First-principles data

* AgBS2 [C2/c]: r²SCAN+rVV10 second-order elastic constant C11 156 GPa, second-order elastic constant C12 38.9 GPa, second-order elastic constant C13 60.5 GPa, second-order elastic constant C22 33.3 GPa, second-order elastic constant C23 10.0 GPa, second-order elastic constant C33 81.3 GPa
* PdSnP [P21/c]: r²SCAN second-order elastic constant C46 -1.3 GPa
* TaW4Mo [P21/m]: r²SCAN second-order elastic constant C46 18.8 GPa
* Cu3Ga2(SeO3)6 [P21/c]: r²SCAN second-order elastic constant C44 44.1 GPa, second-order elastic constant C55 28.1 GPa, second-order elastic constant C66 29.6 GPa, second-order elastic constant C15 -3.3 GPa, second-order elastic constant C25 6.2 GPa, second-order elastic constant C35 -7.4 GPa
* Sr3In4Al2 [C2/m]: r²SCAN second-order elastic constant C11 73.7 GPa, second-order elastic constant C12 26.6 GPa, second-order elastic constant C13 13.9 GPa, second-order elastic constant C22 91.5 GPa, second-order elastic constant C23 24.9 GPa, second-order elastic constant C33 72.1 GPa
* ordered Cd0.5Zn0.5SiAs2 [I-4]: r²SCAN second-order elastic constant C16 0.1 GPa
* Sr4PtCu3 [Pmm2]: r²SCAN second-order elastic constant C44 22.0 GPa, second-order elastic constant C55 22.8 GPa, second-order elastic constant C66 21.1 GPa
* epsilon-silver vanadium oxide: r²SCAN second-order elastic constant C46 8.0 GPa